Calculations on amorphous Hf oxynitride with 46% N with r2SCAN+rVV10 (remark: a learned potential made the glass) yield a density of 9.77 g/cm³.
With r2SCAN+rVV10, we obtain for amorphous Hf0.84Al0.16O0.92N0.666 (remark: a learned potential made the glass) a density of 9.095 g/cm³, a Young's modulus of 161.972 GPa, a mean coordination of the cations of 5.678, a mean bond length of 2.096 Å and a formation energy of -2.763 eV/atom.
Calculations on amorphous Si58P24Al18 oxide with r2SCAN+rVV10 (remark: a learned potential made the glass) yield a density of 2.326 g/cm³, a Young's modulus of 62.409 GPa, a mean coordination of the cations of 4.030, a mean bond length of 1.622 Å and a formation energy of -2.828 eV/atom.
Calculations on amorphous In17Sb35Se48 with r2SCAN+rVV10 (remark: a learned potential made the glass) yield a density of 5.582 g/cm³, a Young's modulus of 27.685 GPa, a mean coordination of 3.112, a mean bond length of 2.728 Å and a formation energy of -0.263 eV/atom.
With a learned potential, we obtain for amorphous Si0.85Y0.15O1.261N0.443 a density of 2.924 g/cm³, a number density of 74.888 atoms/nm³ and a mean coordination of the cations of 4.324.
Calculations on amorphous Sb25Ge17Si10S48 with a learned potential yield a density of 3.605 g/cm³, a number density of 35.596 atoms/nm³ and a mean coordination of 2.831.
With r2SCAN+rVV10, we obtain for amorphous La0.49Zr0.25Al0.15Hf0.11O1.533N0.098 (remark: a learned potential made the glass) a density of 6.004 g/cm³, a Young's modulus of 94.768 GPa, a mean coordination of the cations of 6.061, a mean bond length of 2.280 Å and a formation energy of -3.519 eV/atom.
With r2SCAN+rVV10, we obtain for amorphous 46.1HfO2·28.3BaO·20.9SiO2·4.7Al2O3 (remark: a learned potential made the glass) a density of 6.244 g/cm³, a Young's modulus of 83.292 GPa, a mean coordination of the cations of 5.860, a mean bond length of 2.258 Å and a formation energy of -3.452 eV/atom.